Computed values

Si at the Σ13 (510) symmetric tilt grain boundary about [001] in bcc Mo, most open Mo substitutional site, solute coverage 1/0.76 nm⁻²; DFT-r2SCAN (remark: this method missed its lab check); segregation energy from a substitutional site in bulk Mo (negative if bound): 0.45 eV